DFT results

[DFT (r2SCAN)] zinc-blende GeSi (space group F-43m), Y on Si's site, ordered model, charge +1, Y relaxed off the site (remark: rough, as its electronic state depends on the k-points): Y off-site displacement Δr = 0.85 Å